r2SCAN+rVV10 predicts that triclinic At1 Se4 W1 (space group P-1) has a minimum Se–Se interatomic distance of 2.36 Å, a shortest W–Se distance of 2.54 Å and a shortest Se–At distance of 2.95 Å. r2SCAN predicts that orthorhombic Al4 Au1 Ca1 (space group Cmcm) has a shortest Au–Al distance of 2.52 Å, a minimum Al–Al interatomic distance of 2.72 Å and a shortest Ca–Al distance of 2.95 Å. r2SCAN gives orthorhombic Ca1 In4 Mg1 (space group Immm) a minimum In–In interatomic distance of 2.91 Å, a shortest Mg–In distance of 3.15 Å and a shortest Ca–In distance of 3.36 Å. r2SCAN predicts that tetragonal K2 O6 Pa1 Ta1 (space group P4mm) has a shortest Ta–O distance of 1.83 Å, a shortest Pa–O distance of 2.15 Å and a shortest K–O distance of 2.91 Å. r2SCAN gives tetragonal Ba1 Ge2 Ir1 Rh1 (space group I-4m2) a shortest Ir–Ge distance of 2.44 Å, a shortest Rh–Ge distance of 2.44 Å and a shortest Ba–Ge distance of 3.46 Å. r2SCAN+rVV10 predicts that K2GaAlSe4 (space group I-4) has a shortest Al–Se distance of 2.39 Å, a shortest Ga–Se distance of 2.41 Å and a shortest K–Se distance of 3.22 Å. r2SCAN predicts that tetragonal Al5 Co2 Zr1 (space group I4/mmm) has a shortest Co–Al distance of 2.38 Å and a shortest Zr–Al distance of 2.80 Å. r2SCAN gives Tl2SrSnO6 (space group R3) a shortest Sn–O distance of 2.08 Å, a shortest Tl–O distance of 2.18 Å and a shortest Sr–O distance of 2.41 Å. r2SCAN+U+rVV10 gives WMo2Cl12 (space group P-31m) a shortest W–Cl distance of 2.30 Å and a shortest Mo–Cl distance of 2.47 Å. r2SCAN+rVV10 gives orthorhombic Y2(CO3)2(C2O4)·2H2O (space group Cmcm) a shortest H–O distance of 0.98 Å, a shortest C–O distance of 1.25 Å and a shortest Y–O distance of 2.33 Å. r2SCAN+U+rVV10 gives trigonal Br6 Li1 V2 (space group P-31m) a shortest V–Br distance of 2.59 Å and a shortest Li–Br distance of 2.75 Å. r2SCAN gives tetragonal Pt1 Ru1 Y2 (space group P4/mmm) a shortest Y–Ru distance of 2.95 Å and a shortest Y–Pt distance of 3.00 Å. r2SCAN+rVV10 predicts that rhombohedral Ce1 Pu3 Se8 Tl4 (space group R-3m) has a shortest Pu–Se distance of 2.93 Å, a shortest Ce–Se distance of 2.96 Å and a shortest Tl–Se distance of 3.29 Å. r2SCAN gives double perovskite Ca2MgIrO6 a shortest Ir–O distance of 1.93 Å, a shortest Mg–O distance of 2.04 Å and a shortest Ca–O distance of 2.32 Å. r2SCAN gives Sr2Au3InGe4 (space group P-4m2) a shortest Au–Ge distance of 2.53 Å, a shortest In–Ge distance of 2.75 Å and a shortest Sr–Au distance of 3.39 Å. r2SCAN gives tetragonal Ag3 Pd1 Sr2 Zn4 (space group P-4m2) a shortest Ag–Zn distance of 2.58 Å, a shortest Pd–Zn distance of 2.58 Å and a shortest Sr–Pd distance of 3.37 Å. r2SCAN gives Cs2Ga2O(BO3)2 (space group P21/c) a shortest B–O distance of 1.37 Å, a shortest Ga–O distance of 1.81 Å and a shortest Cs–O distance of 2.91 Å. r2SCAN predicts that orthorhombic Au1 Ba1 In1 Sn2 (space group Imm2) has a shortest Au–Sn distance of 2.72 Å, a shortest Au–In distance of 2.81 Å and a shortest Ba–Sn distance of 3.70 Å. r2SCAN gives hexagonal Al2 Hf6 Mn1 (space group P-62m) a shortest Hf–Mn distance of 2.64 Å and a shortest Hf–Al distance of 2.95 Å. r2SCAN predicts that tetragonal Cu1 Lu1 Sb2 (space group P4/nmm) has a shortest Cu–Sb distance of 2.65 Å, a minimum Sb–Sb interatomic distance of 2.99 Å and a shortest Lu–Sb distance of 3.12 Å. r2SCAN gives tetragonal Au1 Cu3 Pd12 (space group P4/mmm) a shortest Pd–Cu distance of 2.70 Å, a minimum Pd–Pd interatomic distance of 2.70 Å and a shortest Pd–Au distance of 2.74 Å. r2SCAN+U gives monoclinic Cr1 O2 P1 (space group P2/c) a shortest Cr–O distance of 1.96 Å and a shortest P–O distance of 2.00 Å. r2SCAN+rVV10 gives C2H11N9O8 (space group Cc) a shortest H–N distance of 1.01 Å, a shortest O–N distance of 1.22 Å and a shortest C–N distance of 1.31 Å. r2SCAN predicts that tetragonal Ge4 Mg2 Pt4 Sr1 (space group I-42m) has a shortest Pt–Ge distance of 2.38 Å, a shortest Mg–Pt distance of 2.74 Å and a shortest Sr–Ge distance of 3.26 Å. r2SCAN predicts that rhombohedral Co1 Ni3 (space group R-3m) has a minimum Co–Co interatomic distance of 2.45 Å and a minimum Ni–Ni interatomic distance of 2.45 Å. r2SCAN gives rhombohedral Ga1 N1 Zr2 (space group R3m) a shortest Zr–N distance of 2.25 Å and a shortest Zr–Ga distance of 2.92 Å. r2SCAN gives orthorhombic Al5 Cu5 Y2 (space group Pmmm) a minimum Cu–Cu interatomic distance of 2.50 Å, a shortest Cu–Al distance of 2.52 Å and a shortest Y–Cu distance of 2.99 Å. r2SCAN predicts that orthorhombic Au2 La1 Y3 (space group Pmc21) has a shortest Y–Au distance of 2.87 Å and a shortest La–Au distance of 3.03 Å. r2SCAN predicts that tetragonal Au2 Y1 (space group I4/mmm) has a minimum Au–Au interatomic distance of 2.98 Å and a shortest Y–Au distance of 3.02 Å. r2SCAN predicts that tetragonal Ir1 Si2 V2 (space group P4/mbm) has a shortest Ir–Si distance of 2.34 Å and a shortest V–Si distance of 2.55 Å. r2SCAN gives monoclinic Cu1 Fe2 Ni8 (space group C2/m) a shortest Fe–Ni distance of 2.44 Å, a minimum Ni–Ni interatomic distance of 2.44 Å and a shortest Ni–Cu distance of 2.48 Å. r2SCAN gives tetragonal Ca1 Si2 Zn6 (space group P4/mmm) a minimum Si–Si interatomic distance of 2.41 Å, a shortest Zn–Si distance of 2.50 Å, a minimum Zn–Zn interatomic distance of 2.71 Å and a shortest Ca–Si distance of 3.10 Å.